DFT results

| Compound | Space group | Case | Theory | Remark | Result |
|---|---|---|---|---|---|
| PtNi2Cu3 | P3m1 | (11-20) surface, 7.8 Å film | DFT-PBEsol | - | magnetic moment per atom 0.17 μ_B/atom |
| ZnTiF6 | Fm-3m | neutral Zn-on-Ti antisite, 32 atoms per supercell | DFT-r2SCAN | doubtful: a reported test of magnetic order or of stability may not show what is said of it | avg. 1NN radial relaxation around the defect (+ outward, − inward) 0.075 Å; maximum displacement of a host atom from its unrelaxed position 0.075 Å |